DFT results

Compound, Functional, Remark, Result
a-C65B26N9 (mass density 3.010 g cm⁻³), r2SCAN+rVV10, a learned potential made the glass, elastic modulus 587 GPa; mean number of nearest neighbours 3.79; mean nearest-neighbour bond distance 1.553 Å; formation energy 0.329 eV per atom; pressure (p) 14 GPa
a-Si20C80 (mass density 2.747 g cm⁻³), r2SCAN+rVV10, a learned potential made the glass, elastic modulus 287 GPa; mean number of nearest neighbours 3.53; mean nearest-neighbour bond distance 1.668 Å; formation energy 0.550 eV per atom; pressure (p) 4.0 GPa
a-Si5B7C88 (mass density 3.206 g cm⁻³), r2SCAN+rVV10, a learned potential made the glass, elastic modulus 657 GPa; mean number of nearest neighbours 3.91; mean nearest-neighbour bond distance 1.587 Å; formation energy 0.577 eV per atom; pressure (p) 13 GPa
a-Si28B55H17 (mass density 1.849 g cm⁻³), r2SCAN+rVV10, a learned potential made the glass, elastic modulus 98.2 GPa; mean number of nearest neighbours 5.30; mean nearest-neighbour bond distance 1.938 Å; formation energy 0.181 eV per atom; pressure (p) -2.4 GPa
amorphous 50Nb2O5-50Ta2O5 (mol%), r2SCAN+rVV10, a learned potential made the glass, elastic modulus 83.5 GPa; average cation coordination number 5.69; mean nearest-neighbour bond distance 1.958 Å; formation energy -2.93 eV per atom
a-H50C25Si15O10 (mass density 1.944 g cm⁻³), r2SCAN+rVV10, a learned potential made the glass, elastic modulus 78.6 GPa; mean nearest-neighbour bond distance 1.759 Å; formation energy -0.536 eV per atom; pressure (p) 5.0 GPa
amorphous C90B5N5 at 3.408 g/cm³, r2SCAN+rVV10, a learned potential made the glass, elastic modulus 905 GPa; mean number of nearest neighbours 3.88; mean nearest-neighbour bond distance 1.527 Å; formation energy 0.557 eV per atom; pressure (p) 19 GPa
amorphous Si65N20C15 at 2.720 g/cm³, r2SCAN+rVV10, a learned potential made the glass, elastic modulus 189 GPa; mean nearest-neighbour bond distance 2.026 Å; formation energy -0.175 eV per atom; pressure (p) -0.94 GPa
a-Si20B52N28 (mass density 2.485 g cm⁻³), r2SCAN+rVV10, a learned potential made the glass, elastic modulus 217 GPa; mean number of nearest neighbours 3.95; mean nearest-neighbour bond distance 1.755 Å; formation energy -0.354 eV per atom; pressure (p) 0.56 GPa
a-Si20C28N15H37 (mass density 2.404 g cm⁻³), r2SCAN+rVV10, a learned potential made the glass, elastic modulus 181 GPa; mean number of nearest neighbours 3.70; mean nearest-neighbour bond distance 1.742 Å; formation energy -0.245 eV per atom; pressure (p) 6.0 GPa
a-Si37N51H12 (mass density 2.571 g cm⁻³), r2SCAN+rVV10, a learned potential made the glass, elastic modulus 194 GPa; mean nearest-neighbour bond distance 1.761 Å; formation energy -0.944 eV per atom; pressure (p) -6.9 GPa
a-C53B47 (mass density 2.710 g cm⁻³), r2SCAN+rVV10, a learned potential made the glass, elastic modulus 435 GPa; mean number of nearest neighbours 4.15; mean nearest-neighbour bond distance 1.611 Å; formation energy 0.400 eV per atom; pressure (p) 8.9 GPa
a-B37N31H32 (mass density 2.618 g cm⁻³), r2SCAN+rVV10, a learned potential made the glass, elastic modulus 373 GPa; mean number of nearest neighbours 3.94; mean nearest-neighbour bond distance 1.555 Å; formation energy -0.491 eV per atom; pressure (p) 22 GPa
amorphous C at 3.324 g/cm³, r2SCAN+rVV10, a learned potential made the glass, elastic modulus 883 GPa; mean number of nearest neighbours 3.89; mean nearest-neighbour bond distance 1.532 Å; formation energy 0.592 eV per atom; pressure (p) 11 GPa
a-Si12B9C79 (mass density 3.038 g cm⁻³), r2SCAN+rVV10, a learned potential made the glass, elastic modulus 489 GPa; mean number of nearest neighbours 3.85; mean nearest-neighbour bond distance 1.649 Å; formation energy 0.548 eV per atom; pressure (p) 7.0 GPa
a-B37C31H32 (mass density 2.208 g cm⁻³), r2SCAN+rVV10, a learned potential made the glass, elastic modulus 253 GPa; mean number of nearest neighbours 4.50; mean nearest-neighbour bond distance 1.640 Å; formation energy 0.238 eV per atom; pressure (p) 16 GPa